1. monoclinic HfO2 (P21/c), Sn on Hf's site next to interstitial N, charge +2, spin 1/2, about C1 symmetry, nucleus: Hf with 7 O at 2.02 to 2.24 Å and 1 N at 2.60 Å, 2.6 Å from the atom with the most spin: HSE (remark: the isotropic part lacks core polarization) smallest-magnitude principal value of the ¹⁷⁷Hf hyperfine tensor 7.97 MHz, ¹⁷⁷Hf A-tensor eigenvalue of intermediate magnitude 8.92 MHz, principal component of A(¹⁷⁷Hf) with the largest absolute value 10.7 MHz
2. HZO (No. 7), La–Al complex (La_Zr–Al_Zr), polar orthorhombic phase, Hf and Zr in alternate (001) planes, charge -1, spin 1/2, about C1 symmetry, nucleus: Hf with 7 O at 2.05 to 2.30 Å, 2.14 Å from the atom with the most spin: HSE (remark: this charge is never the stable one; the isotropic part lacks core polarization) smallest-magnitude principal value of the ¹⁷⁷Hf hyperfine tensor 3.18 MHz, ¹⁷⁷Hf A-tensor eigenvalue of intermediate magnitude 3.80 MHz, principal component of A(¹⁷⁷Hf) with the largest absolute value 12.8 MHz